Computed values

Within TM, the cubic CuMoTi2 (110) surface (space group Fm-3m, No. 225) (8.7 Å thin film) (remark: doubtful: it includes the strain energy of another functional's geometry) is found to have a surface energy of 2.52 J/m2.